{"compound": "Ni2InSbO6", "space_group": "R3", "method": "r²SCAN+U, averaged at 300 K", "mean hole effective mass mh* [m_0]": 7.83}
{"compound": "C-type Sc2O3", "system": "gap: HSE06, wavelength: 589, thickness: 500", "method": "r²SCAN+rVV10", "calculated Kane energy parameter of the lowest vertical band-to-band transition [eV]": 0.00}
{"compound": "Pt2K3H8", "space_group": "P4/mmm", "method": "r²SCAN+rVV10", "formation energy per atom [eV atom⁻¹]": -0.28}
{"compound": "ScCoO3", "space_group": "R3c", "method": "r²SCAN+rVV10", "cell volume per atom [Å³ per atom]": 9.7}